First-principles data

AlAs4In5P2 (P3m1), Ti on the In site (site 2 of 5), 20% Ti; HSE06 hybrid DFT; calculated energy gap between occupied and unoccupied states 0.000 eV; net spin magnetisation per cell 1 μB; largest on-site spin moment 0.913 μB
AsCdNa (Pnma), Sn on the As site, 12.5% Sn; HSE06 hybrid DFT; calculated energy gap between occupied and unoccupied states 0.000 eV
Ge, substitutional W impurity, 1 in 54; SOGGA (remark: doubtful: a missing or small moment may come from starting with too little spin, or none); calculated energy gap between occupied and unoccupied states 0.000 eV
Al6AsNP4 (Pm), Si on the P site (site 4 of 4), 1 in 8; HSE06 hybrid DFT; calculated energy gap between occupied and unoccupied states 0.000 eV
As3GaIn2 (P2_1), neutral As self-interstitial, 24-atom cell; r2SCAN meta-GGA; calculated energy gap between occupied and unoccupied states 0.000 eV
ordered Cd1.5Zn0.5SnO4 (Pm), neutral vacancy on the O sublattice (site 3 of 8), 28-atom cell; HISS; calculated energy gap between occupied and unoccupied states 1.260 eV
PtS8Se2Sn4 (P3m1), Sb on the Sn site (site 2 of 4), 25% Sb; HSE06+D3(BJ); calculated energy gap between occupied and unoccupied states 0.000 eV
GeSb3ScTe7 (P3m1), neutral Ge-on-Te antisite (site 2 of 7), 36-atom cell; TASK; calculated energy gap between occupied and unoccupied states 0.000 eV
Cd6SSe3Te2 (Pm), neutral Se-on-Te antisite (site 1 of 2), 24-atom cell; DFT (PBEsol); calculated energy gap between occupied and unoccupied states 0.113 eV
chalcopyrite ZnSnAs2 (I-42d); MS1; calculated energy gap between occupied and unoccupied states 0.115 eV
LiNbO2 (P6_3/mmc), Ni on the Li site, 1 in 8; HSE06 hybrid DFT; calculated energy gap between occupied and unoccupied states 1.574 eV; net spin magnetisation per cell 1 μB; largest on-site spin moment 0.972 μB
VP2O7 (C2/c), Fe substituting for V, 1 in 4; HSE06 hybrid DFT; calculated energy gap between occupied and unoccupied states 1.724 eV; net spin magnetisation per cell 7 μB; largest on-site spin moment 3.940 μB
As3In8N3P2 (Pm), S on the P site (site 2 of 2), 1 in 4; HSE06 hybrid DFT; calculated energy gap between occupied and unoccupied states 0.000 eV
FeGa3 (P4_2/mnm), Bi on the Ga site (3-fold site), 1 in 24; BEEF-vdW; calculated energy gap between occupied and unoccupied states 0.167 eV
ordered Cs0.5K1.5MgPb (Pm); r2SCAN meta-GGA; calculated energy gap between occupied and unoccupied states 0.137 eV
chalcopyrite CdGeP2, Ta on the Ge site, 1 in 8; DFT (PBEsol); calculated energy gap between occupied and unoccupied states 0.000 eV
As7B2Ga2In4N (Cm), far pair; DFT-LDA; calculated energy gap between occupied and unoccupied states 0.000 eV
AlNaP2S6 (Fdd2), As on the S site (site 2 of 3), 1 in 24; DFT-LDA; calculated energy gap between occupied and unoccupied states 0.490 eV
ordered Sn0.4375Ge0.375Si0.1875 (Pm), Pb on the Sn site (site 1 of 7), 1 in 14; r2SCAN+rVV10; calculated energy gap between occupied and unoccupied states 0.000 eV
γ-Ge3N4 (Fd-3m), Rh on the Ge site (4-fold site), 1 in 12; r2SCAN+D3(BJ)-ATM (remark: doubtful: the moment doesn't fit the electron count, so bands are partly filled on this k-mesh); calculated energy gap between occupied and unoccupied states 0.000 eV
CCrHfN (Cm), neutral vacancy on the C sublattice, 32-atom cell; r2SCAN meta-GGA; calculated energy gap between occupied and unoccupied states 0.000 eV
GaS (R-3m), Ti on the Ga site, 7.14% Ti; rVV10; calculated energy gap between occupied and unoccupied states 0.000 eV
CaO4W (C2/c), neutral vacancy on the O sublattice, 24-atom cell; GW (G0W0@r2SCAN); calculated energy gap between occupied and unoccupied states 3.485 eV
CuAu-ordered CuInS2 (P-4m2); DFT (PBEsol); calculated energy gap between occupied and unoccupied states 0.000 eV
Ge2MgSb7Te14 (Cm), far pair; rVV10; calculated energy gap between occupied and unoccupied states 0.000 eV
YCu4In (F-43m); optPBE-vdW; calculated energy gap between occupied and unoccupied states 0.000 eV
ordered In0.375Ga0.625Sb (Pmm2); r2SCAN+rVV10; calculated energy gap between occupied and unoccupied states 0.040 eV
ordered Hf0.5Zr0.5S1.25Se0.75 (P3m1), neutral Li in an interstitial position, 36-atom cell; revM06; calculated energy gap between occupied and unoccupied states 0.000 eV; net spin magnetisation per cell 1 μB; largest on-site spin moment 0.142 μB
CaCr2HfO6 (R3), neutral Cr vacancy (site 2 of 2), 40-atom cell; HISS; calculated energy gap between occupied and unoccupied states 3.646 eV; net spin magnetisation per cell 0.000 μB; largest on-site spin moment 2.581 μB
Cu2O2Sr (I4_1/amd), Nb on the Sr site, 1 in 6; DFT (PBEsol); calculated energy gap between occupied and unoccupied states 0.000 eV
AlGa5P5Sb (Pmm2), Sn on the P site (site 2 of 5), 20% Sn; DFT (PBEsol); calculated energy gap between occupied and unoccupied states 0.000 eV
cristobalite-type NOP (I2_12_12_1), neutral vacancy on the N sublattice, 48-atom cell; DD-RSH-CAM; calculated energy gap between occupied and unoccupied states 3.655 eV; net spin magnetisation per cell 1 μB; largest on-site spin moment 0.126 μB